Q: What does r2SCAN+rVV10 give for Zr$_{2}$NbMoHg (space group #107)?
A: The cell volume per atom is 20 Å³ per atom.